First-principles data

We ran PBEsol+D3 on orthorhombic AgGe<sub>2</sub>P<sub>4</sub>Si (space group Fmm2) and found that its mean density of states in a window of roughly ±0.2 eV centred on E<sub>F</sub> is 0.180 states/eV per atom. When tetragonal AuHfNbTi (space group P4mm) is calculated with HSEsol, the mean density of states in a window of roughly ±0.2 eV centred on E<sub>F</sub> is 0.740 states/eV per atom and the ⟨v<sub>F</sub>⟩ is 4.824 10⁵ m/s.